According to HSE06, a nearest-neighbor Hf(Al)–B(Al) pair in wurtzite AlN in P63mc, no. 186 (charge 0, spin 1/2, about C1 symmetry, nucleus: Al with 4 N at 1.89 to 1.90 Å, 5.33 Å from the atom with the most spin) has a quadrupole coupling constant CQ(²⁷Al) of 1.46 MHz, an EFG asymmetry (Vxx − Vyy)/Vzz of 0.42, a net spin within the atom's Voronoi cell of 0.011 electrons, a l = 0 projected spin population in the atom's PAW sphere of 0.004 electrons and a site-projected net spin of p character (PAW sphere) of 0.004 electrons.